Relaxed structures from a DFT study of these cases:
- an O vacancy with added N near the interface of SiO2 on Si(001) (model 2)
- an O vacancy near the interface of SiO2 on Si(001) (model 2)

They can include metastable forms and reference structures, such as a clean host or a free molecule. Learned potentials proposed many of the starting structures, and made any amorphous part.

A periodic cell (H6NO83Si167, charge +1), relaxed in r2SCAN:
257
Lattice="12.1738 0 0 0 12.1738 0 0.0833 -0.0539 29.9199" pbc="T T T"
H 12.133 8.214 0.072
Si 9.071 6.974 0.212
Si 7.019 10.768 0.551
Si 4.112 5.279 0.685
O 7.857 7.958 0.678
Si 0.939 0.424 0.809
O 8.61 5.6 0.934
H 3.52 1.258 1.15
Si 10.055 3.031 1.09
O 3.886 6.831 1.084
Si 11.168 7.781 1.098
Si 4.908 1.784 1.235
Si 0.019 4.118 1.227
O 2.049 11.445 1.158
Si 10.91 11.663 1.26
O 2.99 9.128 1.909
Si 7.318 8.868 1.951
Si 6.145 0.078 2.225
Si 8.735 4.617 2.237
Si 1.135 2.355 2.296
Si 4.738 3.785 2.384
Si 3.547 7.68 2.436
Si 9.921 1.173 2.481
Si 12.056 6.092 2.47
Si 10.996 9.68 2.474
Si 2.515 10.593 2.472
Si 6.739 4.307 3.544
Si 5.593 8.037 3.531
Si 7.931 0.692 3.64
Si 9.033 9.22 3.631
Si 4.354 11.529 3.633
Si 2.954 3.033 3.689
Si 1.796 6.701 3.716
Si 10.274 5.488 3.827
Si 0.635 10.25 3.841
Si 11.646 1.839 3.874
Si 6.132 6.158 4.913
Si 3.677 1.198 4.991
Si 7.314 2.511 4.996
Si 4.945 9.755 5.04
Si 8.493 11.028 5.025
Si 2.394 4.866 5.065
Si 9.64 7.381 5.051
Si 0.044 12.138 5.136
Si 10.975 3.684 5.16
Si 1.225 8.457 5.18
Si 4.293 5.511 6.325
Si 1.885 0.599 6.426
Si 5.495 1.867 6.358
Si 9.116 3.069 6.433
Si 7.861 6.74 6.417
Si 11.499 7.92 6.442
Si 3.105 9.126 6.417
Si 6.714 10.409 6.428
Si 10.331 11.578 6.413
Si 0.614 4.302 6.495
Si 4.894 3.691 7.73
Si 6.114 0.07 7.767
Si 9.742 1.234 7.775
Si 1.243 2.433 7.786
Si 8.509 4.909 7.774
Si 12.141 6.123 7.827
Si 3.684 7.306 7.763
Si 7.284 8.571 7.78
Si 10.931 9.765 7.786
Si 2.476 10.955 7.778
Si 11.576 1.819 9.143
Si 3.072 3.065 9.114
Si 6.703 4.288 9.141
Si 1.83 6.751 9.131
Si 5.475 7.954 9.149
Si 9.107 9.164 9.142
Si 0.608 10.372 9.118
Si 4.29 11.617 9.111
Si 7.94 0.656 9.156
Si 10.321 5.501 9.172
Si 2.46 4.904 10.447
Si 12.192 -0.006 10.526
Si 3.669 1.234 10.494
Si 7.327 2.473 10.533
Si 10.95 3.65 10.494
Si 6.121 6.134 10.492
Si 9.726 7.359 10.507
Si 1.202 8.576 10.509
Si 4.852 9.804 10.48
Si 8.528 10.993 10.511
Si 0.636 4.269 11.783
Si 4.287 5.514 11.806
Si 3.02 9.239 11.845
Si 6.662 10.446 11.83
Si 1.864 0.586 11.884
Si 5.486 1.833 11.864
Si 9.154 3.083 11.923
Si 7.923 6.782 11.887
Si 11.534 7.964 11.879
Si 10.359 11.553 11.899
Si 1.28 2.466 13.142
Si 12.173 6.085 13.121
Si 3.665 7.38 13.08
Si 4.916 3.693 13.165
Si 7.261 8.654 13.186
Si 6.01 0.01 13.28
Si 9.728 1.197 13.251
Si 8.551 4.981 13.273
Si 10.97 9.751 13.354
Si 2.409 10.958 13.369
Si 1.847 6.758 14.366
Si 11.661 1.774 14.467
Si 3.115 3.06 14.501
Si 5.428 8.016 14.477
Si 7.847 0.609 14.601
Si 6.72 4.298 14.563
Si 10.489 5.375 14.61
Si 8.999 9.388 14.64
Si 0.592 10.325 14.819
Si 4.24 11.54 14.768
Si 2.529 4.982 15.677
Si 6.112 6.212 15.766
Si 8.969 7.418 15.847
Si 7.404 2.494 15.905
Si 11.082 3.521 15.866
Si 12.173 0.135 16.039
Si 3.663 1.323 15.985
N 10.396 6.56 15.977
Si 1.22 8.322 16.013
Si 4.832 9.609 16.12
Si 8.408 11.102 16.188
O 7.624 6.742 16.404
Si 0.623 4.649 17.008
Si 11.816 6.83 16.999
Si 4.129 6.059 17.058
Si 10.109 0.278 17.232
Si 5.559 2.012 17.233
Si 9.379 2.598 17.223
Si 3.222 8.266 17.326
Si 1.772 1.026 17.364
Si 6.699 10.019 17.548
O 5.314 3.386 18.067
H 2.171 -0.03 18.326
O 5.977 0.901 18.337
O 11.284 7.366 18.436
Si 1.448 3.12 18.561
O 9.187 3.338 18.69
Si 4.279 4.442 18.717
O 10.543 9.91 18.688
O 3.017 8.561 18.931
Si 5.954 11.63 19.05
O 2.904 3.656 19.072
O 8.882 7.937 19.189
Si 10.63 11.445 19.243
Si 7.327 8.444 19.317
Si 10.428 8.42 19.302
O 6.323 7.163 19.494
O 4.464 11.345 19.617
O 12.126 11.743 19.81
O 0.511 2.958 19.863
O 4.924 4.979 20.09
Si 8.958 3.098 20.283
O 6.952 11.639 20.322
O 8.094 1.755 20.476
Si 2.976 8.33 20.541
O 9.585 11.693 20.462
H 7.22 9.213 20.573
Si 5.452 6.396 20.655
O 11.056 8.526 20.774
O 2.342 0.041 20.864
Si 8.211 0.223 20.982
O 10.364 2.839 21.019
O 8.222 4.355 20.986
O 4.153 7.307 21.005
O 1.498 7.833 20.964
Si 3.653 11.268 21.014
Si 0.761 12.089 21.181
Si 11.943 2.734 21.275
O 3.224 9.738 21.274
Si 12.212 7.83 21.674
O 0.181 1.275 21.819
O 11.739 6.292 21.783
O 6.389 5.996 21.916
O 0.597 10.904 22.235
O 4.593 11.726 22.233
Si 7.344 4.732 22.311
H 8.161 0.125 22.44
O 0.168 3.807 22.39
O 6.532 3.394 22.747
Si 12.028 5.265 22.989
O 12.197 8.584 23.113
Si 12.181 10.157 23.525
O 8.258 5.163 23.578
O 1.156 5.815 23.746
Si 4.588 0.001 23.785
O 4.934 1.572 23.798
O 10.688 10.73 23.781
O 10.815 5.304 24.033
Si 6.097 2.631 24.114
O 3.116 11.872 24.385
Si 9.432 4.77 24.631
O 5.694 11.4 24.653
O 7.341 1.844 24.807
O 9.576 3.159 24.751
O 0.955 10.422 24.817
O 8.193 10.643 24.775
O 3.247 5.213 25.024
O 5.614 6.355 24.968
O 6.312 8.884 24.968
Si 9.717 11.085 25.029
O 5.507 3.744 25.114
O 9.669 0.526 25.241
Si 1.666 5.419 25.214
Si 8.836 1.904 25.447
Si 6.719 10.394 25.367
Si 4.753 5.099 25.517
Si 2.357 10.94 25.461
O 0.977 3.998 25.63
Si 6.043 7.606 25.9
O 3.293 9.689 25.881
O 9.19 5.455 26.079
O 1.304 6.64 26.218
O 10.3 10.165 26.221
O 2.911 2.445 26.561
O 7.378 7.255 26.74
O 0.441 1.576 26.828
Si 1.381 2.92 26.78
O 2.1 11.74 26.837
O 4.85 7.913 26.948
O 8.741 2.226 27.026
O 6.676 10.547 26.997
O 4.733 5.172 27.133
H 3.628 2.653 27.17
Si 8.278 6.032 27.287
Si 3.723 9.004 27.295
O 12.017 8.515 27.508
Si 1.093 7.448 27.608
Si 11.115 9.88 27.577
Si 0.886 0.236 27.66
O 7.309 4.822 27.784
O 11.975 11.228 27.852
O 2.423 8.314 27.962
O 5.429 2.932 28.097
O 1.168 3.701 28.164
Si 5.773 4.524 28.171
O 5.5 0.31 28.276
O 4.407 10.077 28.313
Si 5.825 10.882 28.365
O 9.276 0.164 28.506
Si 8.864 1.731 28.544
O 9.158 6.608 28.526
O 0.906 6.292 28.746
O 9.99 9.794 28.768
Si 5.858 1.688 29.056
O 1.287 0.732 29.155
O 7.452 1.83 29.319
Si 1.312 4.806 29.312
O 9.869 2.667 29.4
O 5.494 5.146 29.628
Si 9.385 11.105 29.591
O 2.879 4.76 29.78

A periodic cell (H6NO83Si167, charge -1), relaxed in r2SCAN:
257
Lattice="12.1738 0 0 0 12.1738 0 0.0833 -0.0539 29.9199" pbc="T T T"
H 12.122 8.207 0.066
Si 9.072 6.967 0.214
Si 7.022 10.762 0.558
Si 4.106 5.268 0.685
O 7.855 7.948 0.675
Si 0.94 0.421 0.814
O 8.611 5.587 0.923
H 3.523 1.254 1.132
Si 10.055 3.027 1.095
O 3.862 6.819 1.074
Si 11.167 7.775 1.103
Si 4.91 1.779 1.238
Si 0.019 4.115 1.236
O 2.048 11.438 1.154
Si 10.911 11.658 1.263
O 2.988 9.121 1.898
Si 7.318 8.857 1.956
Si 6.144 0.072 2.231
Si 8.735 4.615 2.241
Si 1.136 2.351 2.302
Si 4.738 3.781 2.386
Si 3.542 7.672 2.434
Si 9.92 1.168 2.482
Si 12.058 6.09 2.477
Si 10.995 9.675 2.479
Si 2.513 10.585 2.472
Si 6.741 4.303 3.548
Si 5.588 8.025 3.526
Si 7.932 0.687 3.645
Si 9.032 9.214 3.636
Si 4.35 11.521 3.635
Si 2.955 3.029 3.695
Si 1.798 6.7 3.725
Si 10.272 5.487 3.832
Si 0.636 10.246 3.845
Si 11.643 1.836 3.878
Si 6.133 6.154 4.919
Si 3.679 1.192 4.995
Si 7.317 2.507 5
Si 4.943 9.743 5.038
Si 8.493 11.023 5.032
Si 2.395 4.863 5.074
Si 9.64 7.377 5.062
Si 0.042 12.135 5.139
Si 10.973 3.683 5.166
Si 1.222 8.455 5.19
Si 4.296 5.505 6.335
Si 1.883 0.599 6.429
Si 5.498 1.859 6.361
Si 9.117 3.067 6.442
Si 7.861 6.734 6.429
Si 3.106 9.121 6.424
Si 6.709 10.397 6.427
Si 10.331 11.576 6.422
Si 0.614 4.299 6.504
Si 11.499 7.916 6.457
Si 4.907 3.683 7.737
Si 6.116 0.057 7.763
Si 9.742 1.232 7.786
Si 1.24 2.429 7.794
Si 8.511 4.905 7.79
Si 12.138 6.115 7.843
Si 3.688 7.303 7.774
Si 7.287 8.567 7.791
Si 10.929 9.764 7.798
Si 2.472 10.957 7.781
Si 3.081 3.059 9.111
Si 1.832 6.747 9.141
Si 0.609 10.373 9.129
Si 4.287 11.617 9.107
Si 7.931 0.655 9.156
Si 11.571 1.832 9.159
Si 6.71 4.273 9.158
Si 10.321 5.489 9.194
Si 5.479 7.948 9.162
Si 9.108 9.163 9.158
Si 2.473 4.894 10.447
Si 12.181 -0.003 10.532
Si 3.681 1.235 10.501
Si 7.362 2.465 10.546
Si 10.909 3.631 10.531
Si 6.144 6.131 10.505
Si 9.72 7.352 10.518
Si 1.197 8.571 10.522
Si 4.849 9.811 10.476
Si 8.523 10.999 10.516
Si 0.642 4.251 11.761
Si 4.298 5.523 11.812
Si 3.024 9.234 11.85
Si 6.644 10.468 11.827
Si 1.868 0.582 11.879
Si 5.5 1.856 11.864
Si 7.913 6.841 11.913
Si 11.532 7.958 11.893
Si 10.356 11.545 11.914
Si 9.098 3.179 11.995
Si 1.291 2.463 13.137
Si 0.05 6.067 13.099
Si 3.694 7.391 13.099
Si 9.72 1.224 13.212
Si 4.949 3.716 13.18
Si 7.288 8.725 13.198
Si 6.014 0.034 13.276
Si 10.929 9.739 13.364
Si 2.403 10.954 13.367
Si 8.556 5.258 13.506
Si 11.669 1.74 14.443
Si 1.863 6.769 14.364
Si 3.125 3.079 14.491
Si 5.468 8.012 14.482
Si 7.864 0.611 14.593
Si 6.716 4.353 14.617
Si 10.602 5.316 14.6
Si 9.022 9.286 14.704
Si 0.579 10.298 14.802
Si 4.242 11.544 14.756
Si 8.778 7.068 15.441
Si 2.52 4.989 15.685
Si 7.412 2.503 15.885
Si 11.147 3.475 15.862
Si 6.132 6.25 15.864
N 10.358 6.489 15.912
Si 12.178 0.11 16.018
Si 3.669 1.333 15.966
Si 1.168 8.303 16.017
Si 4.821 9.606 16.104
Si 8.44 11.079 16.14
O 7.562 6.805 16.585
Si 0.614 4.671 17.023
Si 11.69 6.824 16.96
Si 4.103 6.074 17.07
Si 10.105 0.281 17.201
Si 5.568 2.023 17.216
Si 9.397 2.604 17.19
Si 1.77 1.033 17.334
Si 3.186 8.273 17.315
Si 6.708 10.025 17.512
O 5.315 3.402 18.048
H 2.182 -0.01 18.308
O 5.946 0.919 18.347
O 11.168 7.354 18.412
Si 1.454 3.126 18.536
O 9.214 3.335 18.677
Si 4.268 4.44 18.709
O 10.537 9.922 18.686
O 3.009 8.586 18.932
Si 5.962 11.627 19.014
O 2.914 3.623 19.085
Si 10.632 11.463 19.212
Si 10.389 8.439 19.304
Si 7.26 8.454 19.297
O 8.834 8.023 19.372
O 6.317 7.116 19.455
O 4.481 11.325 19.617
O 12.132 11.748 19.799
O 0.52 2.95 19.852
O 4.913 4.952 20.102
Si 8.975 3.099 20.259
O 6.965 11.648 20.293
O 8.094 1.77 20.473
Si 2.993 8.328 20.53
H 6.977 9.21 20.539
O 9.605 11.721 20.453
Si 5.455 6.377 20.626
O 11.102 8.544 20.748
O 2.354 0.031 20.865
Si 8.217 0.231 20.952
O 10.37 2.834 21.021
O 8.245 4.356 20.979
O 4.169 7.304 20.994
O 1.527 7.811 20.981
Si 3.665 11.255 21.001
Si 0.768 12.091 21.161
Si 11.953 2.73 21.255
O 3.232 9.73 21.287
Si 12.228 7.833 21.654
O 0.198 1.277 21.816
O 11.737 6.299 21.781
O 6.393 5.988 21.902
O 0.6 10.912 22.227
O 4.598 11.719 22.232
Si 7.353 4.731 22.287
H 8.159 0.127 22.413
O 0.17 3.806 22.38
O 6.544 3.39 22.736
Si 12.027 5.263 22.973
O 12.208 8.583 23.103
Si 12.189 10.155 23.507
O 8.255 5.155 23.574
O 1.152 5.807 23.745
Si 4.595 -0.001 23.775
O 4.942 1.57 23.797
O 10.694 10.723 23.779
O 10.817 5.301 24.027
Si 6.106 2.63 24.099
O 3.125 11.879 24.389
Si 9.433 4.767 24.619
O 5.697 11.401 24.657
O 7.347 1.846 24.806
O 9.584 3.157 24.753
O 0.96 10.423 24.807
O 8.197 10.638 24.777
O 3.246 5.205 25.021
O 5.609 6.358 24.964
O 6.313 8.884 24.969
Si 9.723 11.081 25.022
O 5.512 3.743 25.101
O 9.672 0.522 25.239
Si 1.665 5.411 25.209
Si 8.841 1.901 25.444
Si 6.722 10.394 25.366
Si 4.755 5.095 25.508
Si 2.359 10.94 25.453
O 0.982 3.989 25.631
Si 6.042 7.604 25.897
O 3.296 9.688 25.876
O 9.189 5.452 26.072
O 1.307 6.631 26.218
O 10.303 10.162 26.219
O 2.909 2.441 26.589
O 7.377 7.249 26.735
O 0.442 1.568 26.828
Si 1.377 2.917 26.789
O 2.102 11.734 26.834
O 4.851 7.912 26.947
O 8.749 2.22 27.023
O 6.68 10.543 26.997
O 4.737 5.166 27.124
H 3.624 2.668 27.194
Si 8.28 6.027 27.283
Si 3.725 9.007 27.291
O 12.017 8.509 27.503
Si 1.095 7.442 27.607
Si 11.115 9.875 27.576
Si 0.89 0.228 27.661
O 7.309 4.818 27.779
O 11.981 11.219 27.85
O 2.423 8.315 27.954
O 5.428 2.929 28.098
O 1.142 3.701 28.166
Si 5.772 4.52 28.17
O 5.508 0.308 28.274
O 4.41 10.078 28.307
Si 5.833 10.88 28.37
O 9.278 0.161 28.507
Si 8.87 1.729 28.544
O 9.157 6.604 28.522
O 0.915 6.289 28.746
O 9.989 9.792 28.763
Si 5.86 1.685 29.061
O 1.29 0.725 29.154
O 7.454 1.835 29.311
Si 1.309 4.799 29.32
O 9.872 2.667 29.398
O 5.489 5.149 29.621
Si 9.387 11.102 29.596
O 2.884 4.742 29.76

A periodic cell (H6NO83Si167, net moment 1 μB), relaxed in r2SCAN:
257
Lattice="12.1738 0 0 0 12.1738 0 0.0833 -0.0539 29.9199" pbc="T T T"
H 12.127 8.209 0.068
Si 9.07 6.972 0.212
Si 7.023 10.765 0.55
Si 4.109 5.275 0.681
O 7.855 7.955 0.674
Si 0.938 0.425 0.812
O 8.606 5.596 0.93
H 3.521 1.258 1.136
Si 10.054 3.03 1.092
O 3.876 6.826 1.078
Si 11.165 7.779 1.098
Si 4.908 1.782 1.232
Si 0.017 4.118 1.228
O 2.047 11.444 1.155
Si 10.91 11.663 1.262
O 2.986 9.126 1.902
Si 7.316 8.864 1.95
Si 6.143 0.076 2.224
Si 8.732 4.617 2.238
Si 1.132 2.355 2.298
Si 4.736 3.783 2.381
Si 3.542 7.678 2.433
Si 9.917 1.172 2.481
Si 12.054 6.091 2.471
Si 10.993 9.678 2.475
Si 2.512 10.591 2.47
Si 6.737 4.306 3.545
Si 5.588 8.034 3.528
Si 7.927 0.691 3.642
Si 9.029 9.218 3.631
Si 4.35 11.527 3.632
Si 2.952 3.033 3.689
Si 1.794 6.702 3.716
Si 10.269 5.488 3.827
Si 0.632 10.251 3.841
Si 11.641 1.839 3.875
Si 6.127 6.157 4.913
Si 3.673 1.196 4.991
Si 7.309 2.51 4.998
Si 4.94 9.752 5.039
Si 8.488 11.027 5.027
Si 2.389 4.866 5.065
Si 9.635 7.38 5.054
Si 0.038 12.138 5.136
Si 10.969 3.684 5.161
Si 1.22 8.457 5.18
Si 4.288 5.511 6.327
Si 1.88 0.6 6.425
Si 5.489 1.866 6.361
Si 9.111 3.07 6.436
Si 7.855 6.74 6.42
Si 11.495 7.922 6.444
Si 3.1 9.125 6.418
Si 6.708 10.406 6.429
Si 10.326 11.578 6.416
Si 0.609 4.303 6.495
Si 4.886 3.691 7.734
Si 6.107 0.067 7.767
Si 9.737 1.234 7.779
Si 1.237 2.434 7.786
Si 8.502 4.91 7.779
Si 12.135 6.124 7.828
Si 3.678 7.306 7.766
Si 7.278 8.57 7.784
Si 10.925 9.764 7.79
Si 2.466 10.956 7.776
Si 11.572 1.821 9.145
Si 3.062 3.068 9.119
Si 6.693 4.289 9.146
Si 1.823 6.753 9.133
Si 9.101 9.163 9.147
Si 0.603 10.373 9.121
Si 4.278 11.615 9.108
Si 7.933 0.653 9.157
Si 10.315 5.504 9.174
Si 5.467 7.954 9.152
Si 12.182 -0.006 10.53
Si 3.66 1.232 10.494
Si 7.32 2.47 10.531
Si 10.942 3.651 10.494
Si 2.448 4.907 10.454
Si 6.114 6.136 10.499
Si 9.719 7.358 10.514
Si 1.194 8.575 10.514
Si 4.843 9.808 10.479
Si 8.521 10.993 10.515
Si 0.621 4.28 11.793
Si 4.275 5.52 11.812
Si 3.014 9.235 11.85
Si 6.653 10.438 11.828
Si 1.857 0.582 11.887
Si 5.475 1.832 11.862
Si 9.144 3.088 11.919
Si 7.914 6.782 11.894
Si 11.528 7.967 11.886
Si 10.354 11.546 11.907
Si 1.27 2.467 13.137
Si 12.146 6.089 13.141
Si 3.657 7.383 13.1
Si 9.72 1.201 13.241
Si 4.908 3.694 13.163
Si 7.273 8.665 13.187
Si 6.008 0.009 13.274
Si 8.552 4.976 13.268
Si 10.94 9.742 13.364
Si 2.402 10.952 13.376
Si 1.825 6.766 14.377
Si 11.649 1.781 14.461
Si 3.102 3.065 14.495
Si 5.441 8.014 14.475
Si 7.841 0.619 14.596
Si 6.712 4.308 14.55
Si 10.438 5.425 14.635
Si 8.998 9.308 14.659
Si 0.579 10.312 14.818
Si 4.244 11.532 14.769
Si 2.516 4.985 15.679
Si 11.074 3.547 15.838
Si 6.148 6.219 15.771
Si 7.401 2.508 15.89
Si 12.168 0.135 16.024
Si 3.663 1.324 15.971
N 10.353 6.571 15.987
Si 1.193 8.315 16.043
Si 4.849 9.599 16.127
Si 8.429 11.089 16.127
Si 8.978 7.584 16.25
O 7.599 6.704 16.452
Si 0.606 4.657 17.006
Si 4.139 6.05 17.038
Si 11.75 6.823 17.015
Si 10.1 0.277 17.208
Si 5.562 2.01 17.219
Si 9.386 2.604 17.198
Si 1.769 1.028 17.344
Si 3.225 8.254 17.322
Si 6.746 9.999 17.536
O 5.314 3.37 18.077
H 2.167 -0.026 18.309
O 5.976 0.884 18.31
Si 1.444 3.123 18.534
O 11.21 7.339 18.47
O 9.205 3.34 18.676
Si 4.275 4.437 18.704
O 10.53 9.914 18.692
O 3.033 8.543 18.936
Si 5.972 11.611 19.02
O 2.898 3.651 19.061
Si 10.627 11.454 19.225
Si 10.418 8.44 19.345
Si 7.293 8.451 19.368
O 6.351 7.109 19.473
O 8.865 8.012 19.489
O 4.482 11.327 19.603
O 0.51 2.957 19.843
O 12.125 11.748 19.804
O 4.908 4.964 20.093
Si 8.97 3.093 20.261
O 6.96 11.643 20.305
O 8.083 1.766 20.456
Si 3.013 8.318 20.543
O 9.595 11.717 20.457
Si 5.471 6.373 20.639
H 6.974 9.218 20.589
O 2.354 0.03 20.843
O 11.162 8.589 20.766
Si 8.211 0.235 20.961
O 10.366 2.808 21.009
O 8.252 4.353 20.983
O 4.202 7.314 21.012
O 1.557 7.788 21.001
Si 3.666 11.26 20.993
Si 0.772 12.092 21.164
Si 11.949 2.731 21.253
O 3.237 9.734 21.273
Si 0.087 7.841 21.679
O 0.211 1.284 21.811
O 11.731 6.32 21.793
O 6.4 5.973 21.912
O 0.614 10.922 22.238
O 4.595 11.729 22.222
Si 7.366 4.721 22.3
H 8.157 0.144 22.421
O 0.157 3.819 22.364
O 6.561 3.378 22.74
Si 12.027 5.272 22.976
O 0.073 8.591 23.126
Si 12.203 10.164 23.521
O 8.267 5.155 23.579
O 1.162 5.804 23.737
Si 4.599 0 23.771
O 4.948 1.569 23.794
O 10.701 10.72 23.779
O 10.825 5.302 24.037
Si 6.114 2.625 24.105
O 3.132 11.879 24.389
Si 9.442 4.764 24.628
O 5.705 11.395 24.639
O 7.352 1.838 24.811
O 9.589 3.153 24.751
O 0.962 10.443 24.824
O 8.204 10.638 24.773
O 3.253 5.202 25.016
O 5.615 6.356 24.96
O 6.321 8.881 24.964
Si 9.729 11.079 25.022
O 5.521 3.743 25.1
O 9.681 0.52 25.239
Si 1.672 5.411 25.204
Si 8.848 1.898 25.445
Si 6.728 10.393 25.358
Si 4.761 5.094 25.505
Si 2.369 10.949 25.461
O 0.985 3.99 25.626
Si 6.048 7.602 25.893
O 3.301 9.691 25.877
O 9.197 5.447 26.08
O 1.313 6.631 26.211
O 10.306 10.161 26.22
O 2.916 2.442 26.575
O 7.382 7.246 26.733
O 0.449 1.569 26.824
Si 1.385 2.917 26.781
O 2.118 11.742 26.845
O 4.857 7.911 26.942
O 8.754 2.221 27.024
O 6.679 10.548 26.99
O 4.741 5.167 27.122
H 3.632 2.664 27.18
Si 8.283 6.026 27.284
Si 3.729 9.003 27.289
O 12.023 8.51 27.501
Si 1.099 7.442 27.6
Si 11.123 9.876 27.573
Si 0.896 0.232 27.66
O 7.313 4.818 27.784
O 11.988 11.221 27.848
O 2.429 8.31 27.953
O 5.431 2.93 28.095
O 1.158 3.699 28.162
Si 5.775 4.522 28.168
O 5.503 0.307 28.272
O 4.414 10.072 28.309
Si 5.832 10.88 28.362
O 9.282 0.161 28.505
Si 8.87 1.728 28.542
O 9.159 6.606 28.524
O 0.912 6.289 28.74
O 9.999 9.793 28.765
Si 5.86 1.685 29.055
O 1.286 0.733 29.156
O 7.454 1.828 29.311
Si 1.31 4.802 29.311
O 9.871 2.666 29.4
O 5.49 5.148 29.621
Si 9.391 11.101 29.591
O 2.88 4.752 29.77
